Computed values

1. Ge2Hf2SbTe [#99]: r²SCAN surface energy weighted by Wulff facet area fractions 0.76 J/m², Wulff area fraction of the main facet family 47 %, flatness of the Wulff polyhedron 2.27, elongation of the equilibrium morphology 1, sphericity of the equilibrium crystal shape 0.82, formation energy of a 5-nanometer particle -0.467 eV/atom